| Compound | Case | Functional | Result |
|---|---|---|---|
| H-terminated Si(100)-(2×1) with one H per dimer atom | reaction Si-H* + Ge2H6 → Si-GeH3* + GeH4 (ligand exchange on a hydrogen-ended surface; GeH3 = germyl), periodic cell with a 1.18 nm² cross section | r²SCAN+rVV10 | ΔE_ZPE for the forward barrier from the adsorbed state -0.10 eV; ZPE contribution to the barrier height measured from the separated reactants -0.07 eV; zero-point energy correction to the adsorption energy before reaction 0.03 eV; vibrational zero-point energy of the separated products relative to the separated reactants -0.07 eV |
| clean Ge(001) 2×1 | reaction H2S(g) → SH* + H* (dissociative adsorption) at neighbouring atoms of two dimers in one row (bare Ge and bare Ge), 2.56 nm² slab cell | r²SCAN+rVV10 | zero-point correction to E_a from the adsorbed state -0.10 eV; zero-point vibrational energy (ZPVE) correction to the TS energy, relative to the separated reactants -0.02 eV; zero-point energy correction to the adsorption energy before reaction 0.08 eV; change in zero-point energy from the separated reactants to the product 0.04 eV |
| (101) face of α-cristobalite (SiO2) bearing 4.9 single silanols (≡Si–OH) per square nanometre | reaction O-SiH2(NHtBu)* + N2O → O-SiH(NHtBu)(OH)* + N2 (oxidant's insertion; following O-H* + SiH2(NHtBu)2 → O-SiH2(NHtBu)* + tBuNH2; the grafted Si is bonded to one O of the surface), periodic cell with a 1.63 nm² cross section | r²SCAN+rVV10 | ΔE_ZPE for the forward barrier from the adsorbed state -0.12 eV; ZPE contribution to the barrier height measured from the separated reactants -0.09 eV; zero-point energy correction to the adsorption energy before reaction 0.03 eV; vibrational zero-point energy of the separated products relative to the separated reactants 0.04 eV |